* Sr-Ru-Ga compound Sr2RuGa in R3m, rhombohedral, ε_biax = +1.5% in the (0001) plane, all other strains zero: HSE06 calculated bandgap energy 0.0 eV
* rubidium lutetium gallium chloride Rb2LuGaCl6 in R-3, rhombohedral: r2SCAN formation energy -2.1 eV per atom
* Mg2Zn5Se2Te5 in R3m, rhombohedral: SevenNet-0 (machine-learned potential) formation energy -0.7 eV per atom
* PdSe2 in Pa-3, +2.25% biaxial strain in the (001) plane, other dimensions held: r2SCAN elastic strain energy 10.96 meV atom⁻¹, mean in-plane normal stress in the tension-positive convention 3.610 GPa
* rhombohedral Sb, (11-20) biaxial strain, ε = -0.5%: LDA elastic strain energy 0.420 meV atom⁻¹, mean in-plane normal stress in the tension-positive convention -0.451 GPa
* La-Mn-Pb compound LaMnPb in P4/nmm, tetragonal: SevenNet-0 (machine-learned potential) (remark: not the ground state) bulk modulus B 39 GPa
* calcium tin selenide CaSnSe2 in R-3m, rhombohedral: GW (G₀W₀@r2SCAN) calculated Eg (direct) 1.628 eV
* barium copper silicide BaCuSi in P-6m2, hexagonal: r2SCAN+D3(BJ) formation energy -0.3 eV per atom